Simulation summary

| formula | case | theory | remark | result |
|---|---|---|---|---|
| a-InGaZnO$_4$ (cooling rate 270 K/ps) | Zn atom (neighbours O at 1.80, 1.92 and 2.01 Å; nearest metal Ga at 3.08 Å; 2.19 Å from the defect) at an O vacancy with one H 3.7 Å away (charge 0; as H on metal; the missing O was bonded to 2 In and 1 Ga; the metals nearest to the vacant site are In at 2.0 Å, Zn at 2.2 Å, Zn at 2.6 Å, Zn at 2.7 Å and Ga at 2.9 Å) | DFT-r2SCAN | a learned potential made the glass; it may ionize in a larger cell | atomic s spin population ρ$_s$ in the PAW sphere 0.000 electrons; n$_p$↑ − n$_p$↓ within the atomic PAW sphere 0.003 electrons; l = 2 spin population in the atom's PAW augmentation sphere 0.008 electrons |
| gas-phase reaction Zn(allyl)2 → Zn(allyl) + allyl | - | a collision-limit estimate on CCSD(T)//PBE0-D3(BJ) | not checked against measurements; the program warned about an electronic state | log₁₀ of the upper-bound high-pressure-limit rate coefficient in s⁻¹ at 400 °C 0.2 |